{"formula": "C₇H₃F₂Bi", "sg": "#11", "xc": "SevenNet-l3i5+D3(BJ) (machine-learned potential)", "volume [Å³ per atom]": 12.3}
{"formula": "NiIn₂O₄", "sg": "#74", "case": "on the lattice of NiGa2O4", "xc": "DFT (PBEsol)", "density of states within about 0.4 eV of the Fermi level [states/eV per atom]": 0.148, "spin polarisation near the Fermi level [%]": 63.86, "largest spin moment on one atom [μB]": 1.441}
{"formula": "Na₂Li₂CaBi₂", "sg": "#166", "xc": "optB88-vdW", "mean electron mass [electron masses]": 0.06}
{"formula": "In₈As₃Sb₅", "sg": "#21", "case": "-2.4% uniaxial strain along [100]", "xc": "OFR2", "density of states within about 0.4 eV of the Fermi level [states/eV per atom]": 0.432}
{"formula": "CaGe2P2", "sg": "R-3m", "case": "-0.8% biaxial strain in the (0001) plane", "xc": "PET-MAD-S 1.6 (machine-learned potential)", "energy relative to the unstrained cell [meV/atom]": 0.903, "mean in-plane stress, positive in tension [GPa]": -0.933}
{"formula": "Ra2Sr2SiGe", "sg": "P-4m2", "xc": "DFT (PBEsol)", "volume [Å³ per atom]": 40.4}
{"formula": "Sr₂HfTiO₆", "sg": "#123", "case": "at 10 GPa", "xc": "G0W0+BSE", "reflectance at 589 nm [%]": 14.21, "refractive index at 589 nm": 2.210}
{"formula": "Au₂GeO₃", "sg": "#44", "xc": "DFT (PBEsol)", "energy of formation [eV per atom]": -0.50}